Nb1 Si4 Ti1 [F222], neutral V_Si center (10-fold site), calculated in a cell of 36 atoms by DFT-r2SCAN → DOS within ~0.4 eV of E_F 0.331 states/eV per atom